vdW-DF-cx predicts that SnPbSeTe in P4/mmm has a formation energy from the elements of -0.43 eV per atom. PBE+U gives Cr3Y4O12 in R-3 a formation energy from the elements of -3.02 eV per atom. DFT-PBE predicts that Nb2TaC3 in P-3m1 has a formation energy from the elements of -0.65 eV per atom. PET-OMat-S (machine-learned potential) gives AlSc3YN5 in R3m a formation energy from the elements of -1.70 eV per atom. PET-OMat-S (machine-learned potential) gives NaCsH2 in R-3m a formation energy from the elements of -0.10 eV per atom. DFT-PBEsol predicts that SnPbAu2Li4 in R3m has a formation energy from the elements of -0.49 eV per atom. DFT-PBEsol predicts that NbZrO4 in C2/m has a formation energy from the elements of -3.00 eV per atom. DFT-PBE predicts that MnBaSb2 in I4/mmm (remark: not the ground state) has a formation energy from the elements of -0.45 eV per atom.